DFT results

Pnma NiSi(001)/Fm3̄m BaSe(100) interface by r²SCAN+rVV10 (remark: this method failed a lab check: work of separation) -> work of separation per unit area 0.892 J m-2
P6₃/mmc C(0001)/Fm3̄m Co₂MnSn(111) interface by r²SCAN+rVV10 -> work of separation per unit area 1.13 J m-2, shortest nearest-neighbor distance across the interface 2.21 angstrom, contact potential difference 0.0169 eV
Fm3̄m Pt(100)/Pnma Sb₂Se₃(100) interface by r²SCAN+rVV10 (remark: this method failed a lab check: work of separation) -> work of separation per unit area 2.27 J m-2
bilayer Sr2CuO2I2 by r²SCAN+rVV10 (remark: this method failed a lab check: normal stiffness) -> normal stiffness Kn 33.2 GPa/nm
Pnma BaCl₂(001) contacted by Fm3̄m Al(110) by r²SCAN+rVV10 with HSE06 band edges (remark: this method failed a lab check: a barrier's change between two metals on one substrate) -> electron barrier height 2.24 eV, hole barrier height 4.01 eV
P42/mnm NiF2(100) on I4/mmm Ca4Sb2O(001) by r²SCAN+rVV10 with HSE06 band edges -> valence-band offset (NiF₂ minus Ca₄Sb₂O) -3.55 eV, conduction-band offset (NiF₂ minus Ca₄Sb₂O) 1.07 eV
antimonene on WS2 by HSE06 with r²SCAN's spin-orbit shift -> calculated Eg(WS₂) 2.04 eV, calculated Eg(antimonene) 1.47 eV
Fm3̄m LaSb(100)/Pnma SrZnO₂(101) interface by r²SCAN+rVV10 (remark: this method failed a lab check: work of separation) -> work of separation per unit area 1.03 J m-2